DFT results

Sb-doped β-Ga₂O₃ (C2/m, 8.33% of Ga sites substituted, 3.2×10²¹ cm⁻³), r2SCAN cell dimensions of the dopant-free crystal, periodic neutral dopants on 6-coordinate sites with O ligands, local point group m, spin-orbit effects excluded
functional: HSE06 on r2SCAN geometries
remark: not checked against measurements
calculated center of gravity of the in-gap impurity band relative to the valence-band maximum: 2.62 eV
calculated minimum energy E_min of the impurity-derived gap states (vs. VBM): 2.04 eV
calculated top of the impurity band in the band gap, measured from the valence band maximum: 2.79 eV
occupancy of the in-gap impurity band: 100 %
dopant (Sb) contribution to the in-gap defect band: 36 %
weight of the in-gap impurity band on the neighbors of Sb: 53 %